Calculated properties

(001) Ti5Ge4 surface (No. 62), outermost layer a half layer of Ti, subsurface 2 Ge, Ge, Ge, 2 Ti, 2 Ti, 2 Ti, 2 Ti, Ge, Ge, 2 Ge, 2 Ti and 2 Ge by r2SCAN -> outward relaxation of surface Ti atoms relative to the slab center -0.06 Å
Sr2Cu6P5 (I4/mmm), (101) surface, ending in Cu over P, P, Cu and Sr by r2SCAN -> outward relaxation of surface Cu atoms relative to the slab center -0.30 Å
Ti3Sn (Pm-3m), (110) surface, ending in half a plane of Ti over TiSn by r2SCAN -> outward relaxation of surface Ti atoms relative to the slab center -0.30 Å
LaNiP (P63/mmc), (10-10) surface, ending in Ni (out of NiP) over P (out of NiP) and 2 La by r2SCAN -> outward relaxation of surface Ni atoms relative to the slab center -0.36 Å
(111) B2 RuAl surface, outermost layer a half layer of Ru, subsurface Al by r2SCAN -> outward relaxation of surface Ru atoms relative to the slab center -0.45 Å
(010) orthorhombic CoSe2 surface, outermost layer Se, subsurface Co by r2SCAN -> outward relaxation of surface Se atoms relative to the slab center 0.06 Å
(11-24) AgSbTeO6 surface (No. 163), outermost layer O, subsurface AgSbTeO4 by r2SCAN -> outward relaxation of surface O atoms relative to the slab center 0.27 Å
(111) fcc Cs surface, outermost layer Cs, subsurface Cs by r2SCAN -> outward relaxation of surface Cs atoms relative to the slab center 0.00 Å
(10-10) V3AlC2 surface (No. 194), outermost layer 0.5 Al (out of VAl), subsurface V (out of VC), C (out of VC), VAl0.5 (out of VAl) and VC by r2SCAN -> outward relaxation of surface Al atoms relative to the slab center -0.18 Å
(103) ThNi2Si2 surface (No. 139), outermost layer Ni, subsurface Si by r2SCAN -> outward relaxation of surface Ni atoms relative to the slab center -0.43 Å
(21-30) RbNiBr3 surface (No. 194), outermost layer a half layer of Br, subsurface Br (out of RbBr), Rb (out of RbBr), a half layer of Br, 2 Ni, 2 Br, RbBr, RbBr, 2 Br and 2 Ni by r2SCAN+U+rVV10 -> outward relaxation of surface Br atoms relative to the slab center -0.06 Å
Zn2TeSe (P-4m2), (112) surface, ending in Zn2TeSe over Zn2TeSe by r2SCAN+rVV10 -> outward relaxation of surface Zn atoms relative to the slab center -0.52 Å, outward relaxation of surface Te atoms relative to the slab center 0.30 Å, outward relaxation of surface Se atoms relative to the slab center 0.06 Å